Q: What does r²SCAN+rVV10 give for V_S + F near the interface of amorphous SiO₂ on single-layer MoS₂ (interface 1, 1.5 Å deep in the monolayer MoS₂) (remark: one site in one model; a broken-symmetry spin state; includes a wider rearrangement of the stack; not checked against measurements)?
A: The binding energy (positive if bound) relative to interstitial F 0.3 Å into the amorphous SiO2 (Fermi level at the CBM of monolayer MoS2) is 0.18 eV.